[HSE06] In6GaP3As4 [R3m, No. 160]: formation enthalpy = -0.4 eV per atom
[r2SCAN] Sn2PbSi [C2/m, No. 12]: formation enthalpy = 0.2 eV per atom
[LDA] SnAs3 [Pmm2, No. 25]: formation enthalpy = 0.0 eV per atom
[PBEsol] MoSi5Ge6 [P3m1]: formation enthalpy = 0.3 eV per atom
[r2SCAN] Nb2CSb MAX phase [P63/mmc, No. 194]: formation enthalpy = -0.5 eV per atom
[PBEsol] CoZn [Pm-3m, No. 221]: formation enthalpy = 0.0 eV per atom
[r2SCAN+SOC] BaCaPd2Al4 [Amm2, No. 38]: formation enthalpy = -0.6 eV per atom
[HSE06] Al5NP4 [R3m]: formation enthalpy = -0.7 eV per atom
[r2SCAN] Ba2LaTaO6 [C2/m, No. 12]: formation enthalpy = -3.4 eV per atom
[vdW-DF2] ordered Sr0.5Ba0.5O2 [C2/m, No. 12]: formation enthalpy = -2.3 eV per atom
[rVV10] AsSe4SF [P1]: formation enthalpy = -0.4 eV per atom
[rSCAN] Ru2CuAl3 [P4/mmm, No. 123] (remark: doubtful: it includes the strain energy of another functional's geometry): formation enthalpy = -0.6 eV per atom
[r2SCAN] TaPd2P2 [P-3m1, No. 164]: formation enthalpy = -0.5 eV per atom
[optB88-vdW] RbNaZnO2 [C2/c, No. 15] (remark: doubtful: it includes the strain energy of another functional's geometry): formation enthalpy = -1.6 eV per atom
[rev-vdW-DF2] Mg3Pt6CoNi2 [C2/m, No. 12] (remark: doubtful: it includes the strain energy of another functional's geometry): formation enthalpy = -0.5 eV per atom
[LDA] Mo5S2Se6Te2 [P3m1, No. 156] (remark: doubtful: it includes the strain energy of another functional's geometry): formation enthalpy = -0.4 eV per atom
[r2SCAN-L] Ga2AlP2As [I-4m2, No. 119]: formation enthalpy = -0.5 eV per atom
[r2SCAN+D3(BJ)+SOC] ScPtZn [Cmcm, No. 63]: formation enthalpy = -1.0 eV per atom
[SOGGA] Ca2Mn4PbGe3 [Amm2, No. 38]: formation enthalpy = -0.2 eV per atom
[HSE06] SrPdP [P63/mmc]: formation enthalpy = -1.1 eV per atom
[r2SCAN] Fr2NaGaClF5 [I4mm]: formation enthalpy = -2.8 eV per atom
[r2SCAN+D3(BJ)] In3GaSe2S2 [R3m, No. 160]: formation enthalpy = -0.7 eV per atom
[WC] NaMgAsO4 [I-4]: formation enthalpy = -1.8 eV per atom
[HSE06] SnSi11 [P3m1, No. 156] (remark: doubtful: it includes the strain energy of another functional's geometry): formation enthalpy = 0.1 eV per atom
[LDA] LaPdP [I41md, No. 109]: formation enthalpy = -1.3 eV per atom
[BEEF-vdW] AlGa3N3Sb [Cm, No. 8]: formation enthalpy = -0.1 eV per atom
[LAK] Mg2CdHgSSe3 [Amm2]: formation enthalpy = -1.0 eV per atom
[HSE06] In7N3Sb4 [R3, No. 146]: formation enthalpy = 0.1 eV per atom
[r2SCAN] HfMoS3Te [P3m1, No. 156] (remark: doubtful: it includes the strain energy of another functional's geometry): formation enthalpy = -1.0 eV per atom
[r2SCAN+SOC] Tl2Ga2AlAs5 [I-4m2, No. 119]: formation enthalpy = -0.3 eV per atom
[optB88-vdW] CuTe2S [Cm, No. 8] (remark: doubtful: it includes the strain energy of another functional's geometry): formation enthalpy = 0.0 eV per atom
[PBEsol] CaZnGa2 [R-3m, No. 166]: formation enthalpy = -0.3 eV per atom